{"formula": "Pt solute at the Σ17 (530)[001] symmetrical tilt GB in bcc Mo", "case": "one solute atom per 0.87 nm²", "xc": "RPBE", "remark": "only its sign in r2SCAN was checked against measurements", "Rice-Wang change in the work of separation per solute atom (negative if embrittling) (solute at its most stable site on either fracture surface) [eV]": -0.49}
{"formula": "Ru substituting for Ti at the coincidence interface of C54 TiSi2(001) with bcc Ta(110)", "case": "one solute atom per 1.18 nm², matched at 6:15 surface cells, rotated by 10.7°, Ta strained by 1.6% and 0.2%, with a the shortest axis and c the longest", "xc": "r²SCAN", "remark": "this method missed its lab check; an idealized interface, with no sites tried inside the Ta; the conductor would break within itself first", "Rice-Wang change in the work of separation per solute atom (negative if embrittling) (solute on the Ta fracture surface) [eV]": 1.61, "change in the work of separation per area (solute on the Ta fracture surface) [J/m²]": 0.22}
{"formula": "Ru at the coherent interface of Rh(111) with Ru(0001)", "case": "one solute atom per 0.75 nm², matched at 1:1 surface cells, rotated by 0°, Ru strained by -0.6% and -0.6%", "xc": "RPBE", "remark": "the same calculation in r2SCAN missed its lab check; an idealized interface, with no sites tried inside the Ru; the conductor would break within itself first", "Rice-Wang change in the work of separation per solute atom (negative if embrittling) (solute on the Ru fracture surface) [eV]": 1.16}
{"formula": "C11b WSi2 with Co substituted on Si sites at the (112)[1-10] symmetric tilt grain boundary", "case": "one solute atom per 0.82 nm²", "xc": "GGA-PBEsol", "remark": "not checked against measurements", "Rice-Wang change in the work of separation per solute atom (negative if embrittling) (solute left where the cleavage finds it) [eV]": 0.74}
{"formula": "substitutional Ti on an W site at the coincidence interface between tetragonal WSi2(110) and Si-terminated cubic 3C-SiC(111)", "case": "one solute atom per 0.71 nm², matched at 4:9 surface cells, rotated by 0.2°, SiC strained by -1.7% and -2.5%", "xc": "RPBE", "remark": "the same calculation in r2SCAN missed its lab check; an idealized interface, with no sites tried inside the SiC", "Rice-Wang change in the work of separation per solute atom (negative if embrittling) (solute on the WSi2 fracture surface) [eV]": -0.29}
{"formula": "Ru_Si at the (101) twin boundary of MnP-type NiSi", "case": "one solute atom per 1.01 nm²", "xc": "RPBE", "remark": "not checked against measurements; may depend strongly on the coverage; the fracture surfaces are metastable", "Rice-Wang change in the work of separation per solute atom (negative if embrittling) (solute at its most stable site on either fracture surface) [eV]": -0.81}
{"formula": "nickel at the coincidence-lattice interface between the (111) face of Rh and the (0001) face of Ti", "case": "one solute atom per 1.00 nm², matched at 16:13 surface cells, rotated by 13.9°, Ti strained by 1.6% and 1.6%", "xc": "r²SCAN", "remark": "this method missed its lab check; an idealized interface, with no sites tried inside the Ti; a lower structure may exist; the conductor would break within itself first", "Rice-Wang change in the work of separation per solute atom (negative if embrittling) (solute on the Ti fracture surface) [eV]": 0.18, "change in the work of separation per area (solute on the Ti fracture surface) [J/m²]": 0.03}
{"formula": "Hf at the coincidence interface of Mo(110) with N-terminated TiN(111)", "case": "one solute atom per 0.98 nm², matched at 14:13 surface cells, rotated by 0.8°, TiN strained by 0.2% and -2.7%", "xc": "RPBE", "remark": "the same calculation in r2SCAN missed its lab check; an idealized interface, with no sites tried inside the TiN; the fracture surfaces are metastable", "Rice-Wang change in the work of separation per solute atom (negative if embrittling) (solute on the TiN fracture surface) [eV]": -2.23}
{"formula": "Co in place of Al at the coincident-lattice interface between the Al-terminated (001) face of θ-CuAl2 and the N-terminated (0001) face of WC-type TaN", "case": "one solute atom per 1.08 nm², matched at 3:15 surface cells, rotated by 15°, TaN strained by 0.1% and -3.7%", "xc": "RPBE", "remark": "the same calculation in r2SCAN missed its lab check; an idealized interface, with no sites tried inside the TaN; may depend strongly on the coverage; the conductor would break within itself first; the fracture surfaces are metastable", "Rice-Wang change in the work of separation per solute atom (negative if embrittling) (solute on the CuAl2 fracture surface) [eV]": -0.65}
{"formula": "Mn substituting for Co at the coincidence interface of Si-terminated CoSi2(111) with N-terminated wurtzite AlN(000-1)", "case": "one solute atom per 1.10 nm², matched at 9:13 surface cells, rotated by 13.9°, AlN strained by 0.7% and 0.7%", "xc": "GGA-PBEsol", "remark": "the same calculation in r2SCAN missed its lab check; an idealized interface, with no sites tried inside the AlN; the conductor would break within itself first", "Rice-Wang change in the work of separation per solute atom (negative if embrittling) (solute on the CoSi2 fracture surface) [eV]": 0.92}
{"formula": "Mo substituting for Ru at the Σ3 (111)[1-10] symmetric tilt grain boundary in CsCl-type RuAl", "case": "one solute atom per 0.62 nm²", "xc": "r²SCAN", "remark": "not checked against measurements; may depend strongly on the coverage; the fracture surfaces are metastable", "Rice-Wang change in the work of separation per solute atom (negative if embrittling) (solute at its most stable site on either fracture surface) [eV]": -1.07, "change in the work of separation per area (solute at its most stable site on either fracture surface) [J/m²]": -0.28, "free-surface segregation energy from a substitutional site in bulk RuAl (negative if bound) (solute at its most stable site on either fracture surface) [eV]": -1.84}
{"formula": "Ta occupying a Ni site at the coincidence-site-lattice Σ9 (221)[1-10] symmetric tilt boundary in CsCl-type NiAl", "case": "one solute atom per 0.74 nm²", "xc": "RPBE", "remark": "not checked against measurements; may depend strongly on the coverage; the cut leaves faces that lie above the crystal's plain ones", "Rice-Wang change in the work of separation per solute atom (negative if embrittling) (solute left where the cleavage finds it) [eV]": 0.50}
{"formula": "magnesium substituted for silicon at the coincidence interface between silicon-terminated CoSi2(111) and beta-Si3N4(0001)", "case": "one solute atom per 0.49 nm², matched at 4:1 surface cells, rotated by 0°, Si3N4 strained by -1.2% and -1.2%", "xc": "GGA-PBEsol", "remark": "the same calculation in r2SCAN missed its lab check; an idealized interface, with no sites tried inside the Si3N4; depends on the coverage, as the cell is narrow; the fracture surfaces are metastable; includes a transfer of charge that parted faces wouldn't have", "Rice-Wang change in the work of separation per solute atom (negative if embrittling) (solute on the Si3N4 fracture surface) [eV]": -0.95}
{"formula": "Mo at the Cu(111)/TaN(0001) coincidence interface with N-terminated WC-type TaN", "case": "one solute atom per 0.66 nm², matched at 4:3 surface cells, rotated by 30°, TaN strained by -0.6% and -0.6%", "xc": "RPBE", "remark": "the same calculation in r2SCAN missed its lab check; an idealized interface, with no sites tried inside the TaN; the two sides sheared, so it depends on the coverage; the fracture surfaces are metastable", "Rice-Wang change in the work of separation per solute atom (negative if embrittling) (solute on the Cu fracture surface) [eV]": 2.35}
{"formula": "Rh segregant at the coincidence interface between Cu(111) and β-Si3N4(0001)", "case": "one solute atom per 0.50 nm², matched at 9:1 surface cells, rotated by 0°, Si3N4 strained by -0.3% and -0.3%", "xc": "r²SCAN", "remark": "this method missed its lab check; an idealized interface, with no sites tried inside the Si3N4; the conductor would break within itself first; the fracture surfaces are metastable", "Rice-Wang change in the work of separation per solute atom (negative if embrittling) (solute on the Cu fracture surface) [eV]": 0.38, "change in the work of separation per area (solute on the Cu fracture surface) [J/m²]": 0.12}
{"formula": "Si substituting for Al at the coincidence interface of Al3Sc(111) with Si-terminated 3C-SiC(111)", "case": "one solute atom per 1.16 nm², matched at 4:13 surface cells, rotated by 13.9°, SiC strained by 4.1% and 4.1%", "xc": "r²SCAN", "remark": "this method missed its lab check; an idealized interface, with no sites tried inside the SiC; the conductor would break within itself first", "Rice-Wang change in the work of separation per solute atom (negative if embrittling) (solute on the Al3Sc fracture surface) [eV]": -0.13, "change in the work of separation per area (solute on the Al3Sc fracture surface) [J/m²]": -0.02}
{"formula": "Mo on the Si sublattice at the Σ5 (310)[001] symmetric tilt GB of NiSi2 with the fluorite structure", "case": "one solute atom per 0.92 nm²", "xc": "RPBE", "remark": "not checked against measurements; may depend strongly on the coverage; the fracture surfaces are metastable; the cut leaves faces that lie above the crystal's plain ones", "Rice-Wang change in the work of separation per solute atom (negative if embrittling) (solute at its most stable site on either fracture surface) [eV]": 0.59}
{"formula": "O at the fcc Al Σ5 (210)[001] symmetric tilt GB", "case": "one solute atom per 0.89 nm²", "xc": "r²SCAN", "remark": "only its sign was checked against measurements", "Rice-Wang change in the work of separation per solute atom (negative if embrittling) (solute at its most stable site on either fracture surface) [eV]": -0.32, "change in the work of separation per area (solute at its most stable site on either fracture surface) [J/m²]": -0.06}
{"formula": "Si at the Σ5 (210)[001] symmetric tilt grain boundary in fcc Ir", "case": "one solute atom per 0.83 nm²", "xc": "RPBE", "remark": "only its sign in r2SCAN was checked against measurements; the fracture surfaces are metastable", "Rice-Wang change in the work of separation per solute atom (negative if embrittling) (solute at its most stable site on either fracture surface) [eV]": -0.56}
{"formula": "Cu at the coincidence interface of Ir(111) with N-terminated wurtzite AlN(000-1)", "case": "one solute atom per 0.77 nm², matched at 4:3 surface cells, rotated by 30°, AlN strained by 1% and 1%", "xc": "RPBE", "remark": "the same calculation in r2SCAN missed its lab check; an idealized interface, with no sites tried inside the AlN; the fracture surfaces are metastable; includes a transfer of charge that parted faces wouldn't have", "Rice-Wang change in the work of separation per solute atom (negative if embrittling) (solute on the AlN fracture surface) [eV]": -0.17}
{"formula": "silicon at the coincidence-site-lattice interface between ruthenium (0001) and titanium (0001)", "case": "one solute atom per 1.01 nm², matched at 16:13 surface cells, rotated by 13.9°, Ti strained by 2.2% and 2.2%", "xc": "r²SCAN", "remark": "this method missed its lab check; an idealized interface, with no sites tried inside the Ti; a lower structure may exist; the conductor would break within itself first", "Rice-Wang change in the work of separation per solute atom (negative if embrittling) (solute on the Ru fracture surface) [eV]": -0.56, "change in the work of separation per area (solute on the Ru fracture surface) [J/m²]": -0.09}
{"formula": "Ag segregant at the coincidence interface between Mo(110) and β-Si3N4(0001)", "case": "one solute atom per 1.05 nm², matched at 15:2 surface cells, rotated by 19.5°, Si3N4 strained by 3.6% and 1.5%", "xc": "r²SCAN", "remark": "this method missed its lab check; an idealized interface, with no sites tried inside the Si3N4; the fracture surfaces are metastable; the parted face has a broken bond, near which the guest sits; includes a transfer of charge that parted faces wouldn't have", "Rice-Wang change in the work of separation per solute atom (negative if embrittling) (solute on the Si3N4 fracture surface) [eV]": -0.75, "change in the work of separation per area (solute on the Si3N4 fracture surface) [J/m²]": -0.11}
{"formula": "Σ5 (310)[001] symmetric tilt coincidence-site-lattice boundary in CsCl-type IrAl with Ta occupying the Al site", "case": "one solute atom per 0.85 nm²", "xc": "GGA-PBEsol", "remark": "not checked against measurements", "Rice-Wang change in the work of separation per solute atom (negative if embrittling) (solute left where the cleavage finds it) [eV]": 1.01}
{"formula": "Cu_Al at the RuAl(110)/α-quartz SiO2(0001) coincidence interface with O-terminated SiO2", "case": "one solute atom per 1.26 nm², matched at 10:6 surface cells, rotated by 0°, SiO2 strained by 1.1% and -1%", "xc": "RPBE", "remark": "the same calculation in r2SCAN missed its lab check; an idealized interface, with no sites tried inside the SiO2; the partner has distorted; the host has moments that may be an artifact; the interface was relaxed in a higher electronic state; the conductor would break within itself first; the fracture surfaces are metastable; the bare oxygen-rich face may have a lower form", "Rice-Wang change in the work of separation per solute atom (negative if embrittling) (solute on the RuAl fracture surface) [eV]": -0.67}